First-principles data

According to a collision-limit estimate on PBE0-D3(BJ), the gas-phase reaction InMe2(OiPr) → InMe2 + OiPr (remark: not checked against measurements) has an upper-limit estimate of log10(k_∞ / s⁻¹) at T = 200 °C of -16.1, an upper-limit estimate of log10(k_∞ / s⁻¹) at T = 300 °C of -9.9 and an upper-limit estimate of log10(k_∞ / s⁻¹) at T = 400 °C of -5.5.
At the HSE06 + Boltzmann transport with a constant relaxation time level, Al₅Br₂La₄ in Cmmm (r2SCAN structure, axes c < a < b) (remark: the same calculation in r2SCAN missed its lab check on Hall coefficients for a constant mean free path; so anisotropic that a polycrystal's value can lie far from the mean) shows an ordinary low-field Hall coefficient R_H for B ∥ a at 295 K (negative for electrons) of -16.0 ×10⁻¹⁰ m³/C, a weak-field ordinary Hall coefficient at 295 K with the magnetic field along the b axis of -11.8 ×10⁻¹⁰ m³/C, an ordinary Hall coefficient R_0 in the low-field limit (T = 295 K, H ∥ c, negative for electrons) of -10.7 ×10⁻¹⁰ m³/C and an orientationally averaged weak-field ordinary Hall coefficient at 295 K of -12.9 ×10⁻¹⁰ m³/C.
According to r²SCAN ΔSCF on HSE06 geometries, a Hf atom (bonded to 5 O at 2.03 to 2.31 Å; 2.1 Å from the defect's centre; 2.8 Å into the amorphous HfO2 from the interface) at an O vacancy (charge -1; spin moment 1 μB; 1.7 Å into the amorphous HfO2 from the interface) in a stack of amorphous HfO₂ film on amorphous Al₂O₃ (remark: atoms' shifts narrowly missed their lab check; one small model of the interface; the mean of any spin-split line; includes a wider rearrangement of the stack; the frozen core made Hf's shifts 21% too large in test molecules) has an E_B(Hf 4f, with defect) − E_B(Hf 4f, same atom without defect) of -1.56 eV.
At the transition-state theory on ωB97M-V//r²SCAN+rVV10 level, the reaction O-[C4H12NSi]* + MoCp2H2 → O-MoH(C5H5)2* + [C4H12NSi]H (MoCp2H2 = bis(cyclopentadienyl)dihydridomolybdenum) at a full inhibitor layer of bis(dimethylamino)dimethylsilane (bound by SiMe2(NMe2)2 + H* → SiC4H12N* + C2H7N; 1.8 per nm²) on amorphous Al₂O₃ with 7.2×10¹⁴ OH/cm² (1.11 nm² cell, gas at 10 Pa) (remark: not checked against measurements; from a constrained structure, not a true saddle; one patch of a glass that a learned potential made; the separated products may be too high; the slab has a lower form; the true top may be higher; with estimated vibrations) shows a log10 of the net rate per site in s⁻¹ at 150 °C, ignoring competing reactions of -26.1, a log10 of the net rate per site in s⁻¹ at 250 °C, ignoring competing reactions of -21.3 and a log10 of the net rate per site in s⁻¹ at 350 °C, ignoring competing reactions of -18.0.
At the r²SCAN+rVV10//rev-vdW-DF2 level, the reaction Ir(acac)3(g) + 3/2 SiH(CH3)3(g) → Ir(s) + 3/2 SiH3OC(CH3)(CHC(CH3)(O))(g) + 3/2 Hacac(g) + 9/4 C2H4(g) (Hacac: acetylacetone (enol), acac: acetylacetonate) (remark: this method missed its lab check, putting depositions too far uphill) shows an electronic reaction energy ΔE_r of 3.25 eV, a Δ_rG at 200 °C, p_i = 1 bar for every gas of 0.71 eV, a Δ_rG at 300 °C, p_i = 1 bar for every gas of 0.25 eV and a Δ_rG at 400 °C, p_i = 1 bar for every gas of -0.20 eV.
At the r²SCAN+rVV10 level, a surface Al atom (bonded to 3 Al, and to 2 O of the adsorbate; 0.9 Å above the adsorbate-free surface's top heavy atom) beside the adsorbed product of the step MoO2Cl2 → MoOCl2* + O* on Al(111) (clean surface) (coverage 0.91 per nm²) (remark: the product may have lower forms) shows a lower end of the Al–Al bond-length range of 2.79 Å, a longest Al–Al bond length of 3.01 Å, a shortest surface–adsorbate Al–O distance of 1.79 Å and an Al-O bond length to adsorbate (max) of 1.82 Å.
According to LAK on r²SCAN geometries, an O atom (bonded to 3 Ga; 2.68 Å from the defect) at interstitial H (charge -1; as H on metal; nearest metals Ga at 1.6 Å, In at 2.3 Å, Zn at 2.7 Å, Ga at 3.0 Å and Ga at 3.0 Å) in amorphous InGaZnO₄ with a low mass density of 4.75 g cm⁻³ (remark: such values missed their lab check; a learned potential made the glass; usually not the lowest form at this charge; includes a lasting rearrangement of the glass) has a C_Q (e²qQ/h) of ¹⁷O of 2.77 MHz.
According to r²SCAN+rVV10, wurtzite-structure Al₀.₇₅Sc₀.₂₅N with 16.7% of its cation sites occupied by Y ((0001) film at +1% biaxial strain, one quasi-random Al28Sc12Y8N48 cell) has an average Born effective charge of N perpendicular to the c axis of -2.83 e and a mean Z*_zz of N (z ∥ c) of -3.01 e.
According to hybrid DFT (HSE06), a single O atom adsorbed on free-standing puckered GeSe monolayer (remark: the same atoms are lower as another defect; not checked against measurements) has a binding energy of the free neutral atom to the sheet (positive if bound) of 3.88 eV.
At the LAK level, LuRu3B2 in P6/mmm (r2SCAN structure) shows a ballistic conductance per unit area across the (0001) plane of 0.800 ×10¹⁵ S/m², a ballistic conductance per unit area across the (101̄0) plane of 0.580 ×10¹⁵ S/m², a ballistic conductance per unit area across the (112̄0) plane of 0.583 ×10¹⁵ S/m² and a ballistic conductance per unit area across the (101̄1) plane of 0.748 ×10¹⁵ S/m².
At the HSE06 on r²SCAN+rVV10 geometries level, nickel-doped HfO₂ in the polar Pca2_1 phase, Ni on 3.12% of cation sites with compensating V_O on 1.56% of O sites (stress-free, one quasi-random Hf31NiO63 cell, uniform polarization reversal with oxygen crossing the cation planes, through Pbcm) (remark: not checked against measurements) shows a ΔE_sw (switching barrier) of 193.3 meV per formula unit.
According to r²SCAN ΔSCF on r²SCAN+rVV10 geometries, a C atom (bonded to 2 H, C and Ga; one of 3 alike) of intact adsorbed GaEt3 on Mo(110) surface with a 1/2 ML (2×1) oxygen overlayer in threefold sites (coverage 0.89 per nm²) (remark: not checked against measurements; at best metastable, as a reacted form is lower) has a core-level C 1s binding-energy shift (relative to C bonded to 2 H, C and Ga in gaseous GaEt3, after adding the adsorbate-free surface's work function) of -1.37 eV, an initial-state part of the C 1s shift (relative to C bonded to 2 H, C and Ga in gaseous GaEt3, after adding the adsorbate-free surface's work function) of 0.36 eV and a final-state (screening) part of the C 1s shift (relative to C bonded to 2 H, C and Ga in gaseous GaEt3, after adding the adsorbate-free surface's work function) of -1.73 eV.